First-principles data

Compound	Space group	Case	Method	Ar vibrational energy ħω (lowest of three modes, frozen host lattice) [meV]	Ar vibrational energy ħω (middle of three modes, frozen host lattice) [meV]	Highest Ar vibrational frequency ħω in the rigid-lattice approximation [meV]
HfN	Fm3̄m	interstitial Ar atom, most stable site, Ar takes a site of N and pushes that atom out, Ar next to 4 N and 6 Hf, host N displaced off the lattice sites	r²SCAN	43	43	44